HSE12 run on Po₂Bi₂S, two-dimensional crystal finished: valence band maximum below the vacuum level = 5.36 eV
WC run on CrIr3 in Pm-3m finished: net magnetization = 0.28 μB/atom
DFT-PBEsol run on CaCu₂Sn₂ in C2/m, No. 12 finished: E_form = -0.36 eV/atom
DFT-r2SCAN run on AgRuRh2Co2 in Pm, 2 + 2 superlattice finished: calculated electronic band gap = 0.00 eV
DFT-PBEsol run on RbEuO₂ in R-3m, No. 166 finished: E_form = -2.42 eV/atom
PBEsol+DMFT run on LaWFe in Imma, No. 74 finished: largest long-lived d-shell local moment in the paramagnetic state = 0.656 Bohr magnetons, largest instantaneous d-shell magnetic moment = 1.958 Bohr magnetons, quasiparticle mass enhancement factor m*/mb = 1.481
r2SCAN+D3(BJ) run on NbMoS₄ in R-3m, No. 166, superlattice, 2/2 stacking finished: density = 4.664 g cm⁻³, average nearest-neighbor distance ⟨dNN⟩ = 2.443 angstrom, unit cell dimension a = 3.289 angstrom, cell length c = 72.33 angstrom, average distance between Nb and its 6 nearest neighbours = 2.457 angstrom, average distance between Mo and its 6 nearest neighbours = 2.428 angstrom
r2SCAN+rVV10 run on LiCoIrSi in R-3m, No. 166, superlattice, 2/2 stacking finished: D(E) averaged from about 0.4 eV below to about 0.4 eV above EF = 0.396 states/eV per atom
PET-OMat-S (machine-learned potential) run on MgZnC in P4/mmm, 2 + 2 superlattice finished: E_form = 0.45 eV/atom
SG4 run on KAlSb in C2/m, No. 12 finished: calculated electronic band gap = 0.34 eV
DFT-HSE06 run on Ti₆NbMoCu₄ in Pmmm, No. 47, superlattice, 2/2 stacking finished: D(E) averaged from about 0.4 eV below to about 0.4 eV above EF = 0.676 states/eV per atom, spin polarization P close to the Fermi level = -2.84 %, largest local magnetic moment (spin contribution) = 1.102 Bohr magnetons
M11-L run on Cd₂C₃ in C2/m, No. 12 finished: calculated electronic band gap = 0.26 eV